At the RPBE//rev-vdW-DF2 level, the reaction 5 Mo(N(CH3)2)4(g) + 3/2 Si2H6(g) → Mo5Si3(s) + 29/2 HN(CH3)2(g) + 11/2 CH3NCH2(g) (remark: this method missed its lab check, putting depositions too far uphill) shows an electronic reaction energy of -7.89 eV, a reaction free energy with each gas at 1 bar (200 °C) of -17.34 eV, a reaction free energy with each gas at 1 bar (300 °C) of -19.35 eV and a reaction free energy with each gas at 1 bar (400 °C) of -21.34 eV. According to optB88-vdW//rev-vdW-DF2, the reaction 1/4 [Al(CH3)2Cl]2(g) + 1/4 [CuCl]4(g) → Cu(s) + 1/2 AlCl3(g) + CH3(g) (remark: this method missed its lab check, putting depositions too far uphill) has an electronic reaction energy of 1.07 eV, a reaction free energy with each gas at 1 bar (200 °C) of 0.34 eV, a reaction free energy with each gas at 1 bar (300 °C) of 0.21 eV and a reaction free energy with each gas at 1 bar (400 °C) of 0.09 eV. According to rev-vdW-DF2, the reaction Zr(CH3)2Cp2(g) + 4 SiH3Cl(g) → ZrSi2(s) + CpH(g) + 2 SiCl2(g) + 7/2 C2H4(g) + 4 H2(g) (remark: this method missed its lab check, putting depositions too far uphill) has an electronic reaction energy of 3.54 eV, a reaction free energy with each gas at 1 bar (200 °C) of -0.09 eV, a reaction free energy with each gas at 1 bar (300 °C) of -0.83 eV and a reaction free energy with each gas at 1 bar (400 °C) of -1.56 eV. According to rev-vdW-DF2, the reaction Co(CH2CHCH2)(CO)3(g) + 3/2 HCHO(g) → Co(s) + 3/2 C2H2(g) + 9/2 CO(g) + 5/2 H2(g) (remark: this method missed its lab check, putting depositions too far uphill) has an electronic reaction energy of 6.58 eV, a reaction free energy with each gas at 1 bar (200 °C) of 1.89 eV, a reaction free energy with each gas at 1 bar (300 °C) of 1.06 eV and a reaction free energy with each gas at 1 bar (400 °C) of 0.24 eV. At the r2SCAN+rVV10//rev-vdW-DF2 level, the reaction Ta(N(CH3)2)5(g) + (CH3)2NNH2(g) → TaN(s) + 4 HN(CH3)2(g) + 2 CH3NCH2(g) (remark: this method missed its lab check, putting depositions too far uphill) shows an electronic reaction energy of 0.19 eV, a reaction free energy with each gas at 1 bar (200 °C) of -3.17 eV, a reaction free energy with each gas at 1 bar (300 °C) of -3.82 eV and a reaction free energy with each gas at 1 bar (400 °C) of -4.46 eV. At the r2SCAN+rVV10//rev-vdW-DF2 level, the reaction 2 Ni(CH2CHCH2)Cp(g) + 2 SiHCl3(g) → Ni2Si(s) + 2 CpH(g) + SiCl2(g) + 3 C2H2(g) + 4 HCl(g) (remark: this method missed its lab check, putting depositions too far uphill) shows an electronic reaction energy of 9.81 eV, a reaction free energy with each gas at 1 bar (200 °C) of 4.95 eV, a reaction free energy with each gas at 1 bar (300 °C) of 4.05 eV and a reaction free energy with each gas at 1 bar (400 °C) of 3.16 eV. At the optB88-vdW//rev-vdW-DF2 level, the reaction Sc(acac)3(g) + SiH4(g) → ScSi(s) + 9/4 CH3C(O)CHCCH2(g) + 15/4 CO(g) + 23/4 H2(g) (acac: acetylacetonate) (remark: this method missed its lab check, putting depositions too far uphill) shows an electronic reaction energy of 14.70 eV, a reaction free energy with each gas at 1 bar (200 °C) of 6.49 eV, a reaction free energy with each gas at 1 bar (300 °C) of 5.05 eV and a reaction free energy with each gas at 1 bar (400 °C) of 3.60 eV. At the r2SCAN+rVV10//rev-vdW-DF2 level, the reaction Mo((CH3)3CN)2(N(CH3)2)2(g) + 2 NH3(g) → MoN(s) + 2 CH3C(CH2)CH3(g) + 4 HCN(g) + 8 H2(g) + 1/2 N2(g) (remark: this method missed its lab check, putting depositions too far uphill) shows an electronic reaction energy of 10.56 eV, a reaction free energy with each gas at 1 bar (200 °C) of 0.97 eV, a reaction free energy with each gas at 1 bar (300 °C) of -0.60 eV and a reaction free energy with each gas at 1 bar (400 °C) of -2.19 eV. At the RPBE//rev-vdW-DF2 level, the reaction Cu(hfac)(cod)(g) + 3 [Al(CH3)2Cl]2(g) → CuAl2(s) + Al(hfac)(CH3)2(g) + 3 Al(CH3)Cl2(g) + cod(g) + 7/3 CH3CCH(g) + 35/6 H2(g) (cod: 1,5-cyclooctadiene, hfac: hexafluoroacetylacetonate) (remark: this method missed its lab check, putting depositions too far uphill) shows an electronic reaction energy of 7.61 eV, a reaction free energy with each gas at 1 bar (200 °C) of 0.63 eV, a reaction free energy with each gas at 1 bar (300 °C) of -0.58 eV and a reaction free energy with each gas at 1 bar (400 °C) of -1.78 eV. According to r2SCAN+rVV10//rev-vdW-DF2, the reaction Ni(CO)4(g) → Ni(s) + 2 C(s) + 2 CO2(g) (remark: this method missed its lab check, putting depositions too far uphill) has an electronic reaction energy of -2.35 eV, a reaction free energy with each gas at 1 bar (200 °C) of -2.49 eV, a reaction free energy with each gas at 1 bar (300 °C) of -2.53 eV and a reaction free energy with each gas at 1 bar (400 °C) of -2.57 eV. According to optB88-vdW//rev-vdW-DF2, the reaction Pt(MeCp)(CH3)3(g) + 9 (CH3)2NNH2(g) → Pt(s) + 9 CH3NCH2(g) + 9 HCN(g) + 17 H2(g) (remark: this method missed its lab check, putting depositions too far uphill) has an electronic reaction energy of 15.17 eV, a reaction free energy with each gas at 1 bar (200 °C) of -6.42 eV, a reaction free energy with each gas at 1 bar (300 °C) of -9.93 eV and a reaction free energy with each gas at 1 bar (400 °C) of -13.50 eV. According to r2SCAN+rVV10//rev-vdW-DF2, the reaction Pt(CH3)3Cp(g) → Pt(s) + 9/2 C(s) + 7/2 CH4(g) (remark: this method missed its lab check, putting depositions too far uphill) has an electronic reaction energy of -5.05 eV, a reaction free energy with each gas at 1 bar (200 °C) of -6.37 eV, a reaction free energy with each gas at 1 bar (300 °C) of -6.62 eV and a reaction free energy with each gas at 1 bar (400 °C) of -6.85 eV. At the rev-vdW-DF2 level, the reaction Ru(CH2CHCHCH2)(PhEt)(g) + 9 H2(g) → Ru(s) + 7/2 C2H4(g) + 5 CH4(g) (PhEt: ethylbenzene) (remark: this method missed its lab check, putting depositions too far uphill) shows an electronic reaction energy of -4.84 eV, a reaction free energy with each gas at 1 bar (200 °C) of -3.66 eV, a reaction free energy with each gas at 1 bar (300 °C) of -3.67 eV and a reaction free energy with each gas at 1 bar (400 °C) of -3.64 eV. At the RPBE//rev-vdW-DF2 level, WCl₆(gas) + B₂H₆(gas) → W(solid) + 2 BCl₃(gas) + 3 H₂(gas) (remark: this method missed its lab check, putting depositions too far uphill) shows an electronic reaction energy of -1.58 eV, a reaction free energy with each gas at 1 bar (200 °C) of -3.79 eV, a reaction free energy with each gas at 1 bar (300 °C) of -4.16 eV and a reaction free energy with each gas at 1 bar (400 °C) of -4.55 eV. At the r2SCAN+rVV10//rev-vdW-DF2 level, the reaction 6 Ni(s) + B2H6(g) → 2 Ni3B(s) + 3 H2(g) (remark: not checked against measurements) shows an electronic reaction energy of -1.87 eV, a reaction free energy with each gas at 1 bar (200 °C) of -3.27 eV, a reaction free energy with each gas at 1 bar (300 °C) of -3.49 eV and a reaction free energy with each gas at 1 bar (400 °C) of -3.72 eV. According to rev-vdW-DF2, Mo(N(CH₃)₂)4 + 6 SiH₂I₂ → MoSi₂ + 4 SiHI₃ + 4 CH₃NCH₂ + 6 H₂, with MoSi₂ as the solid and all other species gaseous (remark: this method missed its lab check, putting depositions too far uphill) has an electronic reaction energy of 1.36 eV, a reaction free energy with each gas at 1 bar (200 °C) of -3.58 eV, a reaction free energy with each gas at 1 bar (300 °C) of -4.44 eV and a reaction free energy with each gas at 1 bar (400 °C) of -5.32 eV. According to rev-vdW-DF2, the reaction 1/2 Pt(s) + PtF6(g) → 3/2 PtF4(s) (remark: this method missed its lab check, putting depositions too far uphill) has an electronic reaction energy of -2.08 eV, a reaction free energy with each gas at 1 bar (200 °C) of -0.97 eV, a reaction free energy with each gas at 1 bar (300 °C) of -0.75 eV and a reaction free energy with each gas at 1 bar (400 °C) of -0.54 eV. According to RPBE//rev-vdW-DF2, the overall reaction Mo(C₆H₆)₂(g) + 18 N₂H₄(g) → Mo(s) + 12 HCN(g) + 24 NH₃(g) (remark: this method missed its lab check, putting depositions too far uphill) has an electronic reaction energy of -13.65 eV, a reaction free energy with each gas at 1 bar (200 °C) of -28.39 eV, a reaction free energy with each gas at 1 bar (300 °C) of -31.08 eV and a reaction free energy with each gas at 1 bar (400 °C) of -33.78 eV. At the r2SCAN+rVV10//rev-vdW-DF2 level, the reaction Ti(N(CH3)2)3Cp(g) + Si2H6(g) → TiSi2(s) + CpH(g) + 3 CH3NCH2(g) + 4 H2(g) (remark: this method missed its lab check, putting depositions too far uphill) shows an electronic reaction energy of 4.41 eV, a reaction free energy with each gas at 1 bar (200 °C) of 0.01 eV, a reaction free energy with each gas at 1 bar (300 °C) of -0.79 eV and a reaction free energy with each gas at 1 bar (400 °C) of -1.58 eV. At the optB88-vdW//rev-vdW-DF2 level, the reaction CoCp(CO)2(g) + 5/2 SiH2I2(g) → CoSi2(s) + CpH(g) + 1/2 SiI2(g) + 2 CO(g) + 4 HI(g) (remark: this method missed its lab check, putting depositions too far uphill) shows an electronic reaction energy of 3.56 eV, a reaction free energy with each gas at 1 bar (200 °C) of 0.83 eV, a reaction free energy with each gas at 1 bar (300 °C) of 0.32 eV and a reaction free energy with each gas at 1 bar (400 °C) of -0.19 eV. At the optB88-vdW//rev-vdW-DF2 level, the reaction 5 Ti(N(CH3)2)4(g) + 6 SiH3Cl(g) → Ti5Si3(s) + 3 SiH2Cl2(g) + 20 CH3NCH2(g) + 16 H2(g) (remark: this method missed its lab check, putting depositions too far uphill) shows an electronic reaction energy of 27.18 eV, a reaction free energy with each gas at 1 bar (200 °C) of 5.46 eV, a reaction free energy with each gas at 1 bar (300 °C) of 1.67 eV and a reaction free energy with each gas at 1 bar (400 °C) of -2.15 eV. According to rev-vdW-DF2, the reaction Ni(EtCp)2(g) + 2/3 Si3H8(g) → NiSi2(s) + EtCpH(g) + cyclo[C(CHCH3)CHCHCHCH](g) + 8/3 H2(g) (EtCpH: 1-ethylcyclopentadiene) (remark: this method missed its lab check, putting depositions too far uphill) has an electronic reaction energy of -1.28 eV, a reaction free energy with each gas at 1 bar (200 °C) of -3.09 eV, a reaction free energy with each gas at 1 bar (300 °C) of -3.42 eV and a reaction free energy with each gas at 1 bar (400 °C) of -3.76 eV.